Calculated properties

model SiOCH: methylated a-SiO2, 2.8 Si-CH3 nm⁻², 1.4 OH nm⁻², reaction O-H* + SiH2(NEt2)2 → O-SiH2(NEt2)* + HNEt2 (SiH2(NEt2)2 = bis(diethylamino)silane) at a full inhibitor layer of (dimethylamino)trimethylsilane (bound by SiMe3(NMe2) + H* → SiC3H9* + C2H7N; 0.7 per nm²), 1.45 nm² periodic slab model; ωB97M-V//r2SCAN+rVV10 (remark: not checked against measurements; a higher saddle may lie on the way; an unconfirmed saddle; one patch of a glass that a learned potential made; the slab may have a lower form); saddle-point energy relative to the isolated reactants 0.15 eV; reaction barrier from the adsorbed state 1.02 eV; transition-state energy difference between the inhibited and uninhibited surfaces (inhibited − uninhibited, each at its best site) 0.80 eV